Simulation summary

crystal; symmetry; method; remark; electron band mass [mₑ]
Cd5S4Te; I-4, tetragonal; BLYP+D3(BJ); -; 0.10
TaBiO5; P4/n, tetragonal; PBEsol; -; 0.47
Cd2HgZnSeS3; Pmm2, orthorhombic; optB88-vdW; -; 0.06
LaScCu2O2Te2; P4mm, tetragonal; r2SCAN; -; 0.87
CsKNa2Se2; P4mm, tetragonal; PBEsol; -; 0.24
MgCd3TeS3; Cm, monoclinic; PBEsol; -; 0.14
CsRbK4Te2H2; I4/mmm, tetragonal; mTASK; -; 0.49
Cs4OBrI; I4mm, tetragonal; LDA; -; 0.36
RbMgBiBr6; P312, trigonal; LAK; doubtful; 1.08
Cs2SrCl4; I4/mmm, tetragonal; PBEsol+D3; -; 0.41
Na2Mg2PSb; P4mm; PBEsol; -; 0.21
Al5P3AsSb; R3m, rhombohedral; r2SCAN+SOC; doubtful: the gap is so narrow that the bands may be inverted; 0.34
Sr2AuN; R3m, rhombohedral; r2SCAN; -; 0.25
NaAlHfO4; I-4, tetragonal; PBEsol; -; 0.54
AuGaS2; R-3m, rhombohedral; r2SCAN; -; 0.26
Mg4Zn2S4TeSe; Cm, monoclinic; r2SCAN+D4; -; 0.23
Cd2Mg2SeS3; C2, monoclinic; GLLB-SC; -; 0.25
SbAsP6; R3, rhombohedral; TASK; -; 0.78
BaBi2O6; P-31m, trigonal; LDA; -; 0.43
Na5BiF8; C2/m, monoclinic; r2SCAN; doubtful; 1.20
AlInGa2Sb3As; Cm, monoclinic; r2SCAN; doubtful; 0.13
In3Ga3PAs5; Pmm2, orthorhombic; HSE06; -; 0.05
TiGe3C4; P3m1, trigonal; r2SCAN; -; 0.64
BaLa2O4; Fd-3m, cubic; r2SCAN; -; 0.52
CsKSb2O4; C2, monoclinic; r2SCAN+rVV10; -; 0.78
GaBAsSb; Cc, monoclinic; HSE06; -; 0.25
half-Heusler TaIrGe; -; mBJ; -; 0.29
Cs2Sb2SeTe3; P1, triclinic; PBEsol; -; 0.65
MgHfIrIn; F-43m, cubic; TM; -; 1.06
Cs2SnTeO6; R3, rhombohedral; TASK; -; 0.67
MgGe2S2Se; Immm, orthorhombic; LAK; doubtful; 0.33
NaSrAs; F-43m, cubic; PBEsol; -; 0.17